DFT results

Compound	System	Method	Remark	Result
MoSSe bilayer, AbA AbA stacked, layers Se-Mo-S (lower) and S-Mo-Se (upper) counted from the bottom	P$_⊥$ = 1 GPa, sites bottom → top, anions uppercase	r²SCAN+rVV10	not checked against measurements	generalized stacking fault energy (enthalpy) relative to AbA BcB 109.43 meV per unit cell; van der Waals gap (distance between facing atomic planes) 3.545 Å
a bilayer of WSSe (S-W-Se from the bottom) on WSSe (Se-W-S from the bottom) midway between AbA BcB and AbA CaC stacking	under a vertical pressure of 1 GPa, sites lettered from the bottom, anions in capitals	HSE06-D3(BJ) on r²SCAN+rVV10 geometries	not checked against measurements; sensitive to the layer spacing, which this method didn't relax	generalized stacking fault energy (enthalpy) relative to AbA BcB 33.81 meV per unit cell